First-principles data

tetragonal yttrium dicarbide (001) surface (I4/mmm), 6.1 Å film by r²SCAN+rVV10 -> electronic density of states near the Fermi level (within about 0.2 eV) 0.278 states/eV per atom
AgCu4Al3 (P3m1) by HSE06 -> electronic density of states near the Fermi level (within about 0.2 eV) 0.227 states/eV per atom
Rh3GeBi2 (100) surface (Cmc21), 11.6 Å film by HISS -> electronic density of states near the Fermi level (within about 0.2 eV) 0.476 states/eV per atom
Hf5C4N (100) surface (C2/m), 18.7 Å film by PBEsol -> electronic density of states near the Fermi level (within about 0.2 eV) 0.297 states/eV per atom